Q: What does PBE0 give for Mg₃O₄Zn (P3m1, trigonal)?
A: The calculated minimum direct energy gap is 4.662 eV.